DFT results

DD-PBE0 on HSE06 geometries predicts that a chromium substitutional on gallium in hexagonal GaN (charge -1, spin 2, about C3v symmetry, nucleus: Ga with 4 N at 1.92 to 1.97 Å, 3.17 Å from the atom with the most spin, mean of 3 alike) has a quadrupole coupling eQVzz/h of ⁶⁹Ga of -10.3 MHz and a net spin on the atom (in its Voronoi cell) of 0.011 electrons.